Simulation summary

TiMn2S6 (C2/m), sheet, 2 layers by r2SCAN -> net magnetic moment μ 0.67 μ_B/atom
tetragonal Heusler FeRh₂Sn by PBEsol+SOC -> net magnetic moment μ 0.95 μ_B/atom; vs experimental value: saturation moment per atom 0.925 μB (tetragonally distorted Heusler, 4.2 K)
Co₄Pt₃ (I4/mmm) by r2SCAN+rVV10 -> net magnetic moment μ 1.25 μ_B/atom
Mn₂CoNi (I4̄m2), (100) surface, 5.2 Å thin film by r2SCAN -> net magnetic moment μ 2.69 μ_B/atom
Fe₆ZnGe (P4/mmm) by BEEF-vdW -> net magnetic moment μ 1.75 μ_B/atom
Ta₂MoCo₉ (P3̄m1), (0001) surface, 6.2 Å thin film by r2SCAN -> net magnetic moment μ 0.75 μ_B/atom
MnAu8Cu2 (C2/m) by PBEsol -> net magnetic moment μ 0.37 μ_B/atom
TiTaO4, (010) film, about 11 Å thick (on the ordered crystal's own axes) by PBEsol -> net magnetic moment μ 0.17 μ_B/atom
Ba₃FeTaNbO₉ (P3m1) by HSE06 -> net magnetic moment μ 0.27 μ_B/atom
Ti₄Ir₂Co₄NiPtAl₄ (I4̄2m) by r2SCAN -> net magnetic moment μ 0.37 μ_B/atom
Pu2Ni2Sn (P4/mbm), (100) surface, 3.5 Å film by PBEsol (remark: not the ground state) -> net magnetic moment μ 2.23 μ_B/atom
Fe₆Ge₂P (P6̄2m), (101̄0) surface, 21.8 Å thin film by HSE06 -> net magnetic moment μ 1.68 μ_B/atom